Q: What does PBEsol on HSE06 geometries give for a Si vacancy (charge -2; 0.7 Å into the 4H-SiC from the interface; nearest its centre are C at 0.7 Å, Si at 1.3 Å and C at 1.7 Å) in a stack of SiO2 on (11-20) 4H-SiC (remark: atoms' shifts narrowly missed their lab check; one small model of the interface; atoms move off their sites; not converged with the cell's size)?
A: The defect-induced initial-state Si 2p binding-energy shift for one atom 3.1 Å from the defect center (3rd highest value among 3 site types at that distance) is -1.21 eV, the defect-induced Si 2p XPS binding energy shift in the initial-state approximation for an atom located 3.1 Å from the center of the defect, ranked 2nd of the 3 types there in descending order of value is -0.88 eV, the initial-state contribution to the defect-induced Si 2p binding-energy shift ΔEB of an individual atom 3.1 Å from the defect center (algebraically largest of 3 distinct shifts at that distance) is -0.54 eV, the Si 2p ΔBE due to the defect (initial state, single atom, r = 3.2 Å from the defect centre) is -0.94 eV and the C 1s ΔBE due to the defect (initial state, single atom, r = 3.7 Å from the defect centre) is -0.74 eV.